* NiMnLaGe2 (No. 119): DFT (r2SCAN) number of 5d electrons per lanthanum atom in filled states 2.3, normalized first moment of the occupied La 5d projected density of states about EF -2.63 eV, number of 4f electrons per lanthanum atom in filled states 0.2, normalized first moment of the occupied La 4f projected density of states about EF -1.89 eV, number of 3d electrons per manganese atom in filled states 5.6, normalized first moment of the occupied Mn 3d projected density of states about EF -3.13 eV
* C22H10N8PtS8 (No. 2): r2SCAN+rVV10 number of 5d electrons per platinum atom in filled states 8.7, centre of gravity of the occupied Pt 5d states with respect to the top of the valence band -3.29 eV, number of 2p electrons per carbon atom in filled states 2.6, centre of gravity of the occupied C 2p states with respect to the top of the valence band -5.70 eV, number of 2p electrons per nitrogen atom in filled states 3.4, centre of gravity of the occupied N 2p states with respect to the top of the valence band -4.59 eV
* RbGaUCl6 (P-31c): r2SCAN+U number of 4p electrons per rubidium atom in filled states 6.0, centre of gravity of the occupied Rb 4p states with respect to the top of the valence band -9.93 eV, number of 4s electrons per gallium atom in filled states 2.0, centre of gravity of the occupied Ga 4s states with respect to the top of the valence band -2.60 eV, number of 4p electrons per gallium atom in filled states 0.7, number of 6d electrons per uranium atom in filled states 2.1
* SrBaSiO4 (No. 11): DFT (r2SCAN) number of 5p electrons per barium atom in filled states 5.9, centre of gravity of the occupied Ba 5p states with respect to the top of the valence band -10.42 eV, number of 3p electrons per silicon atom in filled states 0.9, centre of gravity of the occupied Si 3p states with respect to the top of the valence band -3.15 eV, number of 2p electrons per oxygen atom in filled states 5.3, centre of gravity of the occupied O 2p states with respect to the top of the valence band -1.63 eV
* Cr2ScTlO8 (No. 164): DFT (r2SCAN) number of 3d electrons per chromium atom in filled states 3.9, centre of gravity of the occupied Cr 3d states with respect to the top of the valence band -3.69 eV, number of 2p electrons per oxygen atom in filled states 4.7, centre of gravity of the occupied O 2p states with respect to the top of the valence band -2.10 eV
* GaPtNb (No. 194): DFT (r2SCAN) number of 4p electrons per gallium atom in filled states 2.4, normalized first moment of the occupied Ga 4p projected density of states about EF -3.92 eV
* Th3Ir2Ge4 (C2/m): DFT (r2SCAN) number of 6d electrons per thorium atom in filled states 2.7, normalized first moment of the occupied Th 6d projected density of states about EF -2.79 eV, number of 5f electrons per thorium atom in filled states 0.5, normalized first moment of the occupied Th 5f projected density of states about EF -1.86 eV, number of 5d electrons per iridium atom in filled states 8.0, normalized first moment of the occupied Ir 5d projected density of states about EF -2.95 eV
* TaTiSb (No. 139): DFT (r2SCAN) number of 5p electrons per antimony atom in filled states 3.7, normalized first moment of the occupied Sb 5p projected density of states about EF -4.00 eV
* SnVHf (No. 129): DFT (r2SCAN) number of 5p electrons per tin atom in filled states 3.2, normalized first moment of the occupied Sn 5p projected density of states about EF -3.07 eV
* Rh5Ti6Ge (No. 71): DFT (r2SCAN) number of 4p electrons per germanium atom in filled states 3.2, normalized first moment of the occupied Ge 4p projected density of states about EF -3.79 eV
* AlInNi2Co2Mn2 (No. 115): DFT (r2SCAN) number of 5s electrons per indium atom in filled states 1.3, normalized first moment of the occupied In 5s projected density of states about EF -6.86 eV, number of 5p electrons per indium atom in filled states 2.8, normalized first moment of the occupied In 5p projected density of states about EF -3.54 eV, number of 3p electrons per aluminum atom in filled states 2.7, normalized first moment of the occupied Al 3p projected density of states about EF -3.60 eV
* AlCoLa (No. 62): DFT (r2SCAN) number of 5d electrons per lanthanum atom in filled states 2.5, normalized first moment of the occupied La 5d projected density of states about EF -2.09 eV, number of 4f electrons per lanthanum atom in filled states 0.2, normalized first moment of the occupied La 4f projected density of states about EF -1.17 eV, number of 3d electrons per cobalt atom in filled states 8.0, normalized first moment of the occupied Co 3d projected density of states about EF -1.24 eV
* TiPrGe (No. 129): DFT (r2SCAN) number of 4p electrons per germanium atom in filled states 3.2, normalized first moment of the occupied Ge 4p projected density of states about EF -2.14 eV
* AlZn2Pt3Zr3 (No. 38): DFT (r2SCAN) number of 3p electrons per aluminum atom in filled states 2.4, normalized first moment of the occupied Al 3p projected density of states about EF -3.35 eV
* CuYKBr5 (No. 15): r2SCAN+rVV10 number of 3p electrons per potassium atom in filled states 6.0, centre of gravity of the occupied K 3p states with respect to the top of the valence band -13.64 eV, number of 4d electrons per yttrium atom in filled states 1.7, number of 3d electrons per copper atom in filled states 9.9, centre of gravity of the occupied Cu 3d states with respect to the top of the valence band -0.50 eV, number of 4p electrons per bromine atom in filled states 5.5
* Cs2SiTe2Se (No. 12): r2SCAN+rVV10 number of 5p electrons per cesium atom in filled states 6.0, centre of gravity of the occupied Cs 5p states with respect to the top of the valence band -8.18 eV, number of 3p electrons per silicon atom in filled states 2.4, number of 5s electrons per tellurium atom in filled states 1.8, centre of gravity of the occupied Te 5s states with respect to the top of the valence band -9.82 eV, number of 5p electrons per tellurium atom in filled states 4.8
* K2NiF4-type ZnRb2F4: DFT (r2SCAN) number of 4p electrons per rubidium atom in filled states 6.0, centre of gravity of the occupied Rb 4p states with respect to the top of the valence band -8.09 eV, number of 3d electrons per zinc atom in filled states 10, centre of gravity of the occupied Zn 3d states with respect to the top of the valence band -3.12 eV, number of 2p electrons per fluorine atom in filled states 5.8, centre of gravity of the occupied F 2p states with respect to the top of the valence band -2.13 eV
* Ru2YSiP (No. 107): DFT (r2SCAN) number of 3p electrons per phosphorus atom in filled states 3.4, normalized first moment of the occupied P 3p projected density of states about EF -5.05 eV
* Sc4SnBiO (Cmcm): DFT (r2SCAN) number of 3d electrons per scandium atom in filled states 1.8, normalized first moment of the occupied Sc 3d projected density of states about EF -2.12 eV, number of 5s electrons per tin atom in filled states 1.4, normalized first moment of the occupied Sn 5s projected density of states about EF -8.01 eV, number of 5p electrons per tin atom in filled states 3.5, normalized first moment of the occupied Sn 5p projected density of states about EF -2.46 eV
* Ba2ZrO4 (Pbam): DFT (r2SCAN) number of 5p electrons per barium atom in filled states 5.9, centre of gravity of the occupied Ba 5p states with respect to the top of the valence band -10.53 eV, number of 4d electrons per zirconium atom in filled states 1.8, centre of gravity of the occupied Zr 4d states with respect to the top of the valence band -2.28 eV, number of 2p electrons per oxygen atom in filled states 5.2, centre of gravity of the occupied O 2p states with respect to the top of the valence band -1.37 eV
* PtRh2Ge (No. 63): DFT (r2SCAN) number of 4p electrons per germanium atom in filled states 2.6, normalized first moment of the occupied Ge 4p projected density of states about EF -4.90 eV
* AuCsBr2Cl (No. 139): r2SCAN+rVV10 number of 5p electrons per cesium atom in filled states 6.0, centre of gravity of the occupied Cs 5p states with respect to the top of the valence band -7.47 eV, number of 5d electrons per gold atom in filled states 9.4, centre of gravity of the occupied Au 5d states with respect to the top of the valence band -3.51 eV, number of 4p electrons per bromine atom in filled states 5.4, centre of gravity of the occupied Br 4p states with respect to the top of the valence band -2.47 eV
* CeCdP2O8 (No. 119): DFT (r2SCAN) number of 5d electrons per cerium atom in filled states 1.4, centre of gravity of the occupied Ce 5d states with respect to the top of the valence band -3.65 eV, number of 4f electrons per cerium atom in filled states 0.8, centre of gravity of the occupied Ce 4f states with respect to the top of the valence band -1.46 eV, number of 4d electrons per cadmium atom in filled states 10, centre of gravity of the occupied Cd 4d states with respect to the top of the valence band -5.76 eV
* AgPd4Sc5 (No. 123): DFT (r2SCAN) number of 3d electrons per scandium atom in filled states 1.8, normalized first moment of the occupied Sc 3d projected density of states about EF -2.32 eV, number of 4d electrons per palladium atom in filled states 9.3, normalized first moment of the occupied Pd 4d projected density of states about EF -3.75 eV, number of 4d electrons per silver atom in filled states 9.7, normalized first moment of the occupied Ag 4d projected density of states about EF -5.37 eV